Simulation summary

The (1 0 1) surface of ThCr2Si2-type BaRu2As2 (I4/mmm, No. 139) (film thickness 3.9 Å) was studied in r2SCAN meta-GGA, where its EA equals 4.1 eV.